First-principles data

crystal	symmetry	case	method	result
orthorhombic Ge₂Si₅H₂	Aem2, no. 39	(1 0 0) facet	r2SCAN+D4	surface energy per unit area 1.50 J m-2
tetragonal TiNiCu₂	I4/mmm, no. 139	-	DFT (r2SCAN)	magnetic moment per atom 0.00 μB/atom
trigonal TiTaW₂C₄	P-3m1, no. 164	V_C (q = 0)	DFT (r2SCAN)	M_tot(with vacancy) − M_tot(pristine) 0.00 μ_B
CsRb3Mg2V2F12	P63/mmc	-	r2SCAN+U	G 20 GPa; E 51 GPa
La3NiAlO7	P63	-	DFT (r2SCAN)	ρ 6.16 g/cm³; formation energy with respect to competing phases 28 meV per atom; cohesive energy of the solid 6.54 eV atom⁻¹
rhombohedral TiTaC₂	R-3m, no. 166	-	DFT (r2SCAN)	E_form -0.89 eV atom⁻¹
Nb5Hg2Te2	I4/mmm	(001) surface, another cut	r2SCAN+rVV10	WF 4.30 eV
monoclinic LuTi₅Pt₅AuGe₆	Cm, no. 8	-	DFT (r2SCAN)	bulk modulus K 152 GPa
tetragonal NiPd₃S₄	P4₂/m, no. 84	-	DFT (r2SCAN)	magnetic moment per atom 0.00 μB/atom
trigonal Pd₂Ti₄N₃	P-3m1, no. 164	-	DFT (r2SCAN)	ρ 7.13 g/cm³; formation energy with respect to competing phases 59 meV per atom; cohesive energy of the solid 6.06 eV atom⁻¹; N(E_F) 0.46 per eV per atom
sillimanite (Al₂SiO₅)	-	-	DFT (r2SCAN)	crystal elongation from the Wulff construction 1.09; flatness of the Wulff construction 2.1; dominant facet family's share of the equilibrium crystal shape (ECS) area 45 %; weighted surface energy of the Wulff shape 1.29 J m-2; 5 nm particle formation energy -3.080 eV atom⁻¹; sphericity of the equilibrium crystal shape 0.82
monoclinic ScTi₅N₆	C2/m, no. 12	-	DFT (r2SCAN)	G 196 GPa; E 476 GPa